crystal; space group; experiment; functional; static dielectric constant ε_0
LuAl(BO3)2; R-3; -; HSE; 10.4
YHfF7; P21; -; r²SCAN0; 6.9
Ca2LaAgF8; I4/mmm; -; r²SCAN+rVV10; 7.9
GaAsO4; C2221; -; r²SCANh; 5.1
Mg4Te3Se; P-4m2; -; r²SCAN+rVV10; 7.2
CdBeS2; Pna21; -; r²SCAN; 8.8
alpha-magnesium orthosilicate; -; static permittivity = 6.22 (forsterite, 298 K, at 1 MHz); r²SCAN0; 6.6
dysprosium niobate (DyNbO4); C2/c; static permittivity = 17.8 (ceramic, microwave frequency (GHz)); r²SCAN0; 18.3
LuYO2(O2); Cm; -; HSE; 10.8
Zr3SiO8; I-42m; -; LDA; 21.3
Mg2VWO6; P1; -; r²SCAN+U+rVV10, with HSE06's ε∞; 17.5
barium hexatitanate (BaTi6O13); P-1; -; r²SCANh; 43.5
magnesium orthotellurate (Mg3TeO6); R-3; -; r²SCAN; 8.7
NiAs2O4; P42/mbc; -; r²SCAN+U, with HSE06's ε∞; 8.1
ZnBeTe2; I-42d; -; r²SCANh; 9.2
KTlBr4; Pnna; -; r²SCANh; 6.5
Sr2GeO4; Pna21; -; HSE; 13.2
Ag2SiO3; P212121; -; r²SCAN; 8.9
BiGa2S4; P4/nnc; -; r²SCAN; 14.6
NaAg2GaF6; P21/c; -; r²SCAN0; 7.3
LiCaAlN2; P21/c; -; r²SCANh; 12.7
La2CoGaO6; R-3; -; r²SCAN; 24.6
pyrochlore La2Hf2O7; Fd-3m; La2Hf2O7 (pyrochlore, Fd-3m): static permittivity = 22 (298 K, approximate, 25 nm epitaxial film on Si(001), high frequency, C-V accumulation capacitance); r²SCAN; 26.7
Eu2SiO4; P21/c; -; r²SCAN, with HSE06's ε∞; 13.2